Compound  Case  Theory  Remark  Result
the aqueous cleavage of the Si-O bond of Si(OSiH3)2(CH3)-OSiH3 (a cluster model of a low-k organosilicate) by water (helped by F⁻)  3 further explicit waters, etchant at 1 mol/L, associative path  ωB97M-V/SMD//B3LYP-D4  this method missed its lab check  reactant-complex free energy at 25 °C, referenced to the free reactants 28.5 kJ/mol; ΔG of TS1 for Si-O bond formation at 25 °C with respect to the separate reactants 69.7 kJ/mol; free energy ΔG of the reaction intermediate referenced to infinitely separated reactants (adduct, 25 °C) 65.1 kJ/mol; Gibbs free energy ΔG at 25 °C of the second transition state, in which the Si–O bond breaks and H is transferred, referenced to infinitely separated reactants 103.4 kJ/mol; relative Gibbs energy of the post-reaction complex (25 °C, separated reactants as zero) 21.1 kJ/mol
the aqueous cleavage of the Si-N bond of Si(OH)3-NHSiH3 (a cluster model of silicon nitride) by HCl  3 further explicit waters, etchant at 1 mol/L, its parts already together, associative path  r2SCAN-D4/SMD//B3LYP-D4  this method missed its lab check  reactant-complex free energy at 25 °C, referenced to the free reactants -3.3 kJ/mol; ΔG of TS1 for Si-Cl bond formation at 25 °C with respect to the separate reactants 38.1 kJ/mol; free energy ΔG of the reaction intermediate referenced to infinitely separated reactants (adduct, 25 °C) 30.4 kJ/mol; ΔG_TS2 relative to the free reactants (Si-N breaking, T = 25 °C) 49.0 kJ/mol; relative Gibbs energy of the post-reaction complex (25 °C, separated reactants as zero) 8.3 kJ/mol
the aqueous cleavage of the Si-H bond of Si(SiH3)2(OH)-H (a cluster model of silicon) by OH⁻  3 further explicit waters, etchant at 1 mol/L, associative path  PBE0-D3(BJ)/SMD//B3LYP-D4  this method missed its lab check  reactant-complex free energy at 25 °C, referenced to the free reactants -14.7 kJ/mol; ΔG of TS1 for Si-O bond formation at 25 °C with respect to the separate reactants 44.0 kJ/mol; free energy ΔG of the reaction intermediate referenced to infinitely separated reactants (adduct, 25 °C) 19.6 kJ/mol; Gibbs energy ΔG of the second TS (silicon–hydrogen bond cleavage and 2 hydrogen transfers) relative to the separate reactants at 25 °C 37.1 kJ/mol; relative Gibbs energy of the post-reaction complex (25 °C, separated reactants as zero) -76.3 kJ/mol
the aqueous cleavage of the Si-N bond of Si(OSiH3)3-NHSiH3 (a cluster model of silicon oxynitride) by water  3 further explicit waters, in pure water, associative path  r2SCAN-D4/SMD//B3LYP-D4  this method missed its lab check  reactant-complex free energy at 25 °C, referenced to the free reactants 24.3 kJ/mol; ΔG of TS1 for Si-O bond formation at 25 °C with respect to the separate reactants 48.6 kJ/mol; free-energy difference at 25 °C (first intermediate, an adduct, minus separated reactants) 43.8 kJ/mol; free energy of the hydrogen-transfer transition state TS2 with respect to the isolated reactants at 25 °C 70.0 kJ/mol; Gibbs free energy of the second intermediate (adduct) relative to the separated reactants at 25 °C 67.2 kJ/mol; free energy of adduct intermediate IM3 with respect to the isolated reactants at 25 °C 21.9 kJ/mol
Ge-Ge bond cleavage in Ge(OH)₃-GeH₃ (a cluster model of germanium) by HF₂⁻ in aqueous solution  3 further explicit waters, etchant at 1 mol/L, associative path  r2SCAN-D4/SMD//B3LYP-D4  this method missed its lab check  reactant-complex free energy at 25 °C, referenced to the free reactants 10.0 kJ/mol; ΔG of TS1 for Ge-F bond formation at 25 °C with respect to the separate reactants 40.0 kJ/mol; free-energy difference at 25 °C (first intermediate, an adduct, minus separated reactants) 28.9 kJ/mol; ΔG(TS2, Ge–Ge cleavage) vs. separated reactants at 25 °C 124.9 kJ/mol; relative Gibbs energy ΔG of INT2 (bond cleaved, incoming group bound to the central atom, 25 °C, separated reactants as zero) 114.4 kJ/mol; relative Gibbs energy of the third transition state (hydrogen transfer, 25 °C, separated reactants = 0) 109.6 kJ/mol
reaction of HF with Si(OSiH₃)₃–OH (model compound for SiO₂) that cleaves the Si–O linkage in aqueous solution  3 further explicit waters, etchant at 1 mol/L, associative path  ωB97M-V/C-PCM//B3LYP-D4  this method missed its lab check  reactant-complex free energy at 25 °C, referenced to the free reactants 25.9 kJ/mol; G(TS1) − ΣG(isolated reactants) at 25 °C (Si–F bond formation and 2 H transfers) 67.4 kJ/mol; free-energy difference at 25 °C (first intermediate, an adduct, minus separated reactants) 59.6 kJ/mol; free energy at 25 °C of the second activated complex (2 hydrogen transfers) relative to the sum of the individual reactant free energies 65.1 kJ/mol; Gibbs free energy of the second intermediate (adduct) relative to the separated reactants at 25 °C 28.9 kJ/mol; ΔG‡ for Si-O bond cleavage via TS3 measured from the separated reactants at 25 °C 39.7 kJ/mol
aqueous cleavage of the Si-P bond of SiH2(OH)-PH2 (a cluster model of phosphorus-doped silicon) by HF2⁻  3 further explicit waters, etchant at 1 mol/L, associative path  ωB97M-V/SMD//B3LYP-D4  this method missed its lab check  reactant-complex free energy at 25 °C, referenced to the free reactants 18.9 kJ/mol; free energy ΔG of the reaction intermediate referenced to infinitely separated reactants (adduct, 25 °C) 30.5 kJ/mol; Gibbs free energy ΔG at 25 °C of the second transition state, in which the Si–P bond breaks and H is transferred, referenced to infinitely separated reactants 38.6 kJ/mol; relative Gibbs energy of the post-reaction complex (25 °C, separated reactants as zero) -84.3 kJ/mol
germanium–hydrogen bond cleavage in Ge(OH)₃-H by HF under aqueous conditions  3 further explicit waters, etchant at 1 mol/L, associative path  ωB97M-V/C-PCM//B3LYP-D4  this method missed its lab check  reactant-complex free energy at 25 °C, referenced to the free reactants 22.2 kJ/mol; G(TS1) − ΣG(isolated reactants) at 25 °C (Ge–F bond formation and 2 H transfers) 45.1 kJ/mol; free energy ΔG of the reaction intermediate referenced to infinitely separated reactants (adduct, 25 °C) 39.5 kJ/mol; Gibbs free energy ΔG at 25 °C of the second transition state, in which the Ge–H bond breaks and hydrogen is transferred, referenced to infinitely separated reactants 116.9 kJ/mol; relative Gibbs energy of the post-reaction complex (25 °C, separated reactants as zero) -12.5 kJ/mol
Si-N bond-breaking reaction in wet etching of silicon nitride by aqueous H₃PO₄ plus H₃O⁺ (cluster model Si(NHSiH₃)₂F-NHSiH₃)  3 further explicit waters, etchant at 1 mol/L, its parts already together, associative path  ωB97M-V/SMD//B3LYP-D4  this method missed its lab check  reactant-complex free energy at 25 °C, referenced to the free reactants 11.3 kJ/mol; ΔG of TS1 for Si-O bond formation at 25 °C with respect to the separate reactants 20.7 kJ/mol; free energy ΔG of the reaction intermediate referenced to infinitely separated reactants (adduct, 25 °C) -9.8 kJ/mol; ΔG_TS2 relative to the free reactants (Si-N breaking, T = 25 °C) 3.4 kJ/mol; relative Gibbs energy of the post-reaction complex (25 °C, separated reactants as zero) -38.6 kJ/mol
reaction of the F⁻ anion with GeH₃–SnH₃ (model compound for GeSn) that cleaves the Ge–Sn linkage in water  3 further explicit waters, etchant at 1 mol/L, direct path with no adduct  DLPNO-CCSD(T)/CBS//B3LYP-D4 plus ωB97M-V/SMD solvation  this method missed its lab check  reactant-complex free energy at 25 °C, referenced to the free reactants 35.0 kJ/mol; Gibbs energy of the first transition state relative to the separated reactants (Ge-F forms, Ge-O forms and Ge-Sn breaks, 25 °C) 124.7 kJ/mol; ΔG(INT) relative to isolated reactants (bond cleaved, new group on central atom, T = 25 °C) 116.9 kJ/mol; free energy of the hydrogen-transfer transition state TS2 with respect to the isolated reactants at 25 °C 161.1 kJ/mol; relative Gibbs energy of the post-reaction complex (25 °C, separated reactants as zero) 93.7 kJ/mol
the aqueous cleavage of the Si-N bond of Si(NHSiH3)3-NH2 (a cluster model of silicon nitride) by water (helped by acetic acid)  3 further explicit waters, etchant at 1 mol/L, associative path  r2SCAN-D4/SMD//B3LYP-D4  this method missed its lab check  reactant-complex free energy at 25 °C, referenced to the free reactants -8.8 kJ/mol; ΔG of TS1 for Si-O bond formation at 25 °C with respect to the separate reactants 35.4 kJ/mol; free-energy difference at 25 °C (first intermediate, an adduct, minus separated reactants) 12.3 kJ/mol; Gibbs free energy of the second intermediate (adduct) relative to the separated reactants at 25 °C 6.4 kJ/mol; relative Gibbs energy of the post-reaction complex (25 °C, separated reactants as zero) -65.3 kJ/mol
the aqueous cleavage of the Sn-O bond of Sn(OH)3-OSn(OH)2CH3 (a cluster model of a tin-oxo resist) by acid hydrolysis with H3O⁺  3 further explicit waters, etchant at 1 mol/L, hydrolysis  r2SCAN-D4/SMD//B3LYP-D4  this method missed its lab check; includes the metal's uptake of water; the metal may hold too few waters; forms with a further bridge, which can be much lower, were left out  reactant-complex free energy at 25 °C, referenced to the free reactants -66.4 kJ/mol; ΔG_TS relative to the free reactants for Sn–O bond scission at 25 °C -4.1 kJ/mol; relative Gibbs energy of the post-reaction complex (25 °C, separated reactants as zero) -45.3 kJ/mol
Mo–O bond-breaking reaction with two HF in aqueous etching of MoO₃, modeled by the MoO₂(OH)-OMoO₂OH cluster  3 further explicit waters, etchant at 1 mol/L, its parts already together, a path on which the metal first binds the new group  ωB97M-V/C-PCM//B3LYP-D4  this method missed its lab check; includes the metal's uptake of water; the metal may hold too few waters; forms with a further bridge, which can be much lower, were left out  reactant-complex free energy at 25 °C, referenced to the free reactants 41.1 kJ/mol; ΔG of TS1 for Mo-F bond formation at 25 °C with respect to the separate reactants 43.9 kJ/mol; G_rel of the 1st intermediate (intact bond, new metal-bound group other than H2O, T = 25 °C, referenced to separated reactants) -6.1 kJ/mol; free energy of the second transition state (Mo–F bond formation and hydrogen transfer) with respect to the isolated reactants at 25 °C -8.3 kJ/mol; G_rel of intermediate 2 after coordination of a new non-water ligand to the metal and before bond cleavage (25 °C, reference: separated reactants) -36.9 kJ/mol; relative Gibbs energy of the third transition state (hydrogen transfer, 25 °C, separated reactants = 0) -22.1 kJ/mol
splitting of the silicon–hydrogen bond of SiH(SiH₃)₂–H (a cluster mimicking silicon) by the F⁻ anion in water  no further explicit waters, etchant at 1 mol/L  LC-ωPBE-D3(BJ)/SMD//B3LYP-D4  this method missed its lab check; with so few waters the separated reactants lie too high, so the etchant seems too reactive  reactant-complex free energy at 25 °C, referenced to the free reactants 17.6 kJ/mol; relative Gibbs energy of the post-reaction complex (25 °C, separated reactants as zero) 75.8 kJ/mol
aqueous reaction in which a water molecule, assisted by HF, cleaves the Si-Cl bond of SiCl₂(OH)-Cl  3 further explicit waters, etchant at 1 mol/L, associative path  PBE0-D3(BJ)/SMD//B3LYP-D4  this method missed its lab check  reactant-complex free energy at 25 °C, referenced to the free reactants 19.1 kJ/mol; ΔG_TS1 referenced to the separate reactants (Si–O bond making and H transfer, T = 25 °C) 50.9 kJ/mol; free-energy difference at 25 °C (first intermediate, an adduct, minus separated reactants) 31.2 kJ/mol; free energy at 25 °C of the second activated complex (2 hydrogen transfers) relative to the sum of the individual reactant free energies 31.2 kJ/mol; Gibbs free energy of the second intermediate (adduct) relative to the separated reactants at 25 °C 15.6 kJ/mol; TS3 free energy vs. free reactants (H transfer with Si-Cl bond rupture, 25 °C) 27.5 kJ/mol
Si–C bond-breaking reaction of Si(OH)₃-CH₂SiH₃ (a cluster modeling SiC or SiCO) with OH⁻ in water  4 further explicit waters, etchant at 1 mol/L, associative path  LC-ωPBE-D3(BJ)/SMD//B3LYP-D4  this method missed its lab check  reactant-complex free energy at 25 °C, referenced to the free reactants -9.3 kJ/mol; ΔG_TS1 referenced to the separate reactants (Si–O bond making and H transfer, T = 25 °C) 56.0 kJ/mol; free energy ΔG of the reaction intermediate referenced to infinitely separated reactants (adduct, 25 °C) 33.9 kJ/mol; ΔG(isolated reactants → transition state 2) for Si–C cleavage accompanied by H transfer at 25 °C 109.0 kJ/mol; relative Gibbs energy of the post-reaction complex (25 °C, separated reactants as zero) -77.2 kJ/mol
the aqueous cleavage of the Ge-Si bond of Ge(SiH3)(OH)2-SiH3 (a cluster model of SiGe) by H2F3⁻  3 further explicit waters, etchant at 1 mol/L, direct path with no adduct  r2SCAN-D4/SMD//B3LYP-D4  this method missed its lab check  reactant-complex free energy at 25 °C, referenced to the free reactants 7.6 kJ/mol; ΔG‡(TS1) from separated reactants for Ge–F formation, Ge–Si cleavage and H transfer at 25 °C 126.6 kJ/mol; ΔG(INT) relative to isolated reactants (bond cleaved, new group on central atom, T = 25 °C) 119.1 kJ/mol; free energy at 25 °C of the second activated complex (2 hydrogen transfers) relative to the sum of the individual reactant free energies 119.2 kJ/mol; relative Gibbs energy of the post-reaction complex (25 °C, separated reactants as zero) -24.2 kJ/mol
the aqueous cleavage of the Ga-O bond of Ga(OH)2(H2O)-OIn(OH)2(H2O) (a cluster model of an oxide of In, Ga, Zn or Sn, such as IGZO or ITO) by oxalic acid  3 further explicit waters, etchant at 1 mol/L, a path on which the metal first binds the new group  ωB97M-V/SMD//B3LYP-D4  this method missed its lab check; includes the metal's uptake of water; the metal may hold too few waters; forms with a further bridge, which can be much lower, were left out  reactant-complex free energy at 25 °C, referenced to the free reactants -7.7 kJ/mol; ΔG of TS1 for Ga-O bond formation at 25 °C with respect to the separate reactants 24.8 kJ/mol; G_rel of the 1st intermediate (intact bond, new metal-bound group other than H2O, T = 25 °C, referenced to separated reactants) -52.6 kJ/mol; free energy at 25 °C of the second activated complex (2 hydrogen transfers) relative to the sum of the individual reactant free energies -18.7 kJ/mol; G_rel of intermediate 2 after coordination of a new non-water ligand to the metal and before bond cleavage (25 °C, reference: separated reactants) -18.9 kJ/mol; ΔG‡ for Ga-O bond cleavage via TS3 measured from the separated reactants at 25 °C -9.7 kJ/mol
the aqueous cleavage of the Si-C bond of SiF3-CH3 (a cluster model of a low-k organosilicate) by HF  3 further explicit waters, etchant at 1 mol/L, associative path  DLPNO-CCSD(T)/CBS//B3LYP-D4 plus ωB97M-V/SMD solvation  this method missed its lab check  reactant-complex free energy at 25 °C, referenced to the free reactants 33.2 kJ/mol; G(TS1) − ΣG(isolated reactants) at 25 °C (Si–F bond formation and 2 H transfers) 53.7 kJ/mol; free energy ΔG of the reaction intermediate referenced to infinitely separated reactants (adduct, 25 °C) 33.2 kJ/mol; Gibbs energy of the second transition state relative to the separated reactants (Si-O forms, Si-C breaks and 2 H transfers, 25 °C) 150.3 kJ/mol; relative Gibbs energy of the post-reaction complex (25 °C, separated reactants as zero) -64.1 kJ/mol
the aqueous cleavage of the Si-N bond of SiH(NH2)2-NHSiH3 (a cluster model of hydrogen-rich nitride or polysilazane) by H3PO4  3 further explicit waters, etchant at 1 mol/L, associative path  PBE0-D3(BJ)/SMD//B3LYP-D4  this method missed its lab check  reactant-complex free energy at 25 °C, referenced to the free reactants -11.0 kJ/mol; ΔG of TS1 for Si-O bond formation at 25 °C with respect to the separate reactants -0.7 kJ/mol; free-energy difference at 25 °C (first intermediate, an adduct, minus separated reactants) -37.8 kJ/mol; free energy at 25 °C of the second activated complex (2 hydrogen transfers) relative to the sum of the individual reactant free energies -28.4 kJ/mol; Gibbs free energy of the second intermediate (adduct) relative to the separated reactants at 25 °C -69.9 kJ/mol; third transition-state free energy at 25 °C for silicon–oxygen bond formation with hydrogen transfer, referenced to infinitely separated reactants -45.9 kJ/mol
the aqueous cleavage of the Si-N bond of Si(OH)2-NH in the ring Si(OH)2NH(SiH2NH)2 (a cluster model of silicon nitride) by HF2⁻  3 further explicit waters, etchant at 1 mol/L, associative path  LC-ωPBE-D3(BJ)/SMD//B3LYP-D4  this method missed its lab check  reactant-complex free energy at 25 °C, referenced to the free reactants 18.0 kJ/mol; ΔG of TS1 for Si-F bond formation at 25 °C with respect to the separate reactants 63.5 kJ/mol; free energy ΔG of the reaction intermediate referenced to infinitely separated reactants (adduct, 25 °C) 6.9 kJ/mol; ΔG_TS2 relative to the free reactants (Si-N breaking, T = 25 °C) 13.2 kJ/mol; relative Gibbs energy of the post-reaction complex (25 °C, separated reactants as zero) -30.2 kJ/mol
Si(NHSiH₃)₂(OH)-OSiH₃ + F⁻ reaction in water (Si–O cleavage, silicon oxynitride cluster model)  3 further explicit waters, etchant at 1 mol/L, associative path  r2SCAN-D4/SMD//B3LYP-D4  this method missed its lab check  reactant-complex free energy at 25 °C, referenced to the free reactants 15.7 kJ/mol; ΔG of TS1 for Si-F bond formation at 25 °C with respect to the separate reactants 37.6 kJ/mol; free energy ΔG of the reaction intermediate referenced to infinitely separated reactants (adduct, 25 °C) 16.4 kJ/mol; ΔG_TS2 relative to the free reactants (Si-O breaking, T = 25 °C) 57.6 kJ/mol; relative Gibbs energy of the post-reaction complex (25 °C, separated reactants as zero) 30.5 kJ/mol
acidic Si–O hydrolysis (cluster: SiF₃-OSiH₃, model for: SiO₂, etchant: aq. H₃O⁺)  3 further explicit waters, etchant at 1 mol/L, associative path  LC-ωPBE-D3(BJ)/SMD//B3LYP-D4  this method missed its lab check; probably too high, as the hydronium must stay beside the bond  reactant-complex free energy at 25 °C, referenced to the free reactants 35.1 kJ/mol; ΔG_TS1 referenced to the separate reactants (Si–O bond making and H transfer, T = 25 °C) 58.3 kJ/mol; free-energy difference at 25 °C (first intermediate, an adduct, minus separated reactants) 51.4 kJ/mol; free energy of the hydrogen-transfer transition state TS2 with respect to the isolated reactants at 25 °C 64.8 kJ/mol; Gibbs free energy of the second intermediate (adduct) relative to the separated reactants at 25 °C 59.0 kJ/mol; relative Gibbs energy of the third transition state (hydrogen transfer, 25 °C, separated reactants = 0) 58.6 kJ/mol
the aqueous cleavage of the In-O bond of In(OH)2(H2O)-OZn(OH)(H2O)2 (a cluster model of an oxide of In, Ga, Zn or Sn, such as IGZO or ITO) by water  3 further explicit waters, in pure water, hydrolysis  ωB97M-V/SMD//B3LYP-D4  this method missed its lab check; includes the metal's uptake of water; the metal may hold too few waters; forms with a further bridge, which can be much lower, were left out  reactant-complex free energy at 25 °C, referenced to the free reactants -11.5 kJ/mol; ΔG_TS relative to the free reactants for In–O bond scission at 25 °C 29.9 kJ/mol; relative Gibbs energy of the post-reaction complex (25 °C, separated reactants as zero) 12.2 kJ/mol